Computed values

CrTaNbC<sub>3</sub> (P3m1) | LDA | theoretical density 10.05 g/cm^3 | mean nearest-neighbour distance 2.127 angstrom | unit-cell parameter a 3.090 angstrom | cell length c 7.233 angstrom | Cr-site bond length averaged over the 6 nearest neighbours 2.073 angstrom
rhombohedral KNbO3 (R3m), -1.6% uniaxial strain along [11-20] | r2SCAN | calculated direct gap E<sub>g</sub>,dir 3.395 eV
RhCo3 (Pm-3m) | rSCAN (remark: doubtful: it includes the strain energy of another functional's geometry) | total-energy difference E − E_Cmmm -28.48 meV per atom
In2Al5PAs6 (Cm), +3.6% shear strain between [100] and [010] | PBE | directionally averaged hole effective mass (harmonic mean) 0.191 m₀ | strain energy 2.872 meV per atom | shear stress τ 1.035 GPa
H2ZrTeO6 (R-3), at 8 GPa | PBE | electron effective mass m* 1.07 m₀
lead(II) telluride, sheet | PET-MAD-S 1.6 (machine-learned potential) | min. optical phonon freq. at Γ (imag. as negative) 24.51 cm-1
Ta<sub>3</sub>WMo<sub>3</sub> (R3m), -0.75% (0001) biaxial strain | PBEsol | V/N 16.1 Å^3/atom
Ge<sub>9</sub>Si (R3m), -0.5% (0001) biaxial strain | PBEsol | ε<sub>⊥</sub> (normal to the (0001) plane) 0.188 %
Ti<sub>2</sub>CN (P4/mmm), +1.6% [100] uniaxial strain, lateral dimensions fixed | GFN1-xTB (tight binding) (remark: without LO-TO splitting) | maximum zone-center phonon frequency (no LO-TO splitting) 499 cm-1
GaBP<sub>2</sub> (P3m1), +2% (0001) biaxial strain | PBEsol | V/N 16.1 Å^3/atom
ZrTiO4 (Cmmm), +3% uniaxial strain along [001] | rigid-ion Morse (force field) | strain energy 10.50 meV per atom | uniaxial stress σ (positive in tension) 9.596 GPa
HgZn3S4 (P3m1), +0.75% biaxial strain in the (0001) plane | PBE | ε<sub>⊥</sub> (normal to the (0001) plane) -0.479 %
FeInGaO<sub>4</sub> (R3m) | HSE06 (remark: not the ground state) | calculated electronic band gap 0.00 eV
Nb<sub>6</sub>AsP<sub>5</sub> (C2), +2% uniaxial deformation along [100] | PBE | strain energy 6.717 meV per atom | uniaxial stress σ (positive in tension) 6.566 GPa
Ge<sub>2</sub>BiSb<sub>3</sub>Te<sub>8</sub> (Pm) | rev-vdW-DF2 | calculated direct gap E<sub>g</sub>,dir 0.291 eV
Ta<sub>4</sub>CN<sub>3</sub> (R-3m), pressurized to 2.5 GPa | PBEsol | V/N 10.6 Å^3/atom